Crystal & Case & Method & Remark & Lower bound on log10 of the ratio of the uptake rate on H-terminated SiGe to that on SiO2 at 150 °C & Lower bound on log10 of the ratio of the uptake rate on H-terminated SiGe to that on SiO2 at 250 °C & Upper limit of log10(uptake rate on H-terminated SiGe / uptake rate on SiO2) at 150 °C & Upper limit of log10(uptake rate on H-terminated SiGe / uptake rate on SiO2) at 250 °C \\
\hline
Si0.5Ge0.5(100)-(2×1), with one H on each dimer atom versus amorphous SiO2 with 4.1 OH per nm² & initial uptake of tricarbonyl(trimethylenemethane)ruthenium after the inhibitor (dimethylamino)trimethylsilane (100 Pa; a full layer wherever it stays), precursor partial pressure 10 Pa & transition-state theory on rev-vdW-DF2//r²SCAN+rVV10 (no better than guessing on published processes) & this method missed its lab check on sticking probabilities; first steps on ideal surfaces, not a film's selectivity; one patch of a glass that a learned potential made; the limits are for a further step that takes 1 s or no time; the reference surface relaxed to a lower form; the slab has a lower form; this approach missed its lab check on selectivity; uptake on H-terminated SiGe is rough; uptake on SiO2 is rough & 19.2 & 15.7 & 24.4 & 21.2 \\